Computed values

Compound; Space group; System; Functional; Calculated electronic band gap [eV]
ordered PbS0.5Te0.5; Fddd; I-4m2 order; r2SCAN; 0.62